According to r²SCAN, Ca2NaAsTe4 (Cm) has a calculated bandgap of 1.20 eV. At the HSE level, Li2TiO3 (Imm2) shows a calculated bandgap of 4.22 eV. According to HSE, Sn3IrAs3 (Cm) has a calculated bandgap of 0.75 eV. According to HSE, Bi2BaNa4Te (P4/mmm) has a calculated bandgap of 0.00 eV.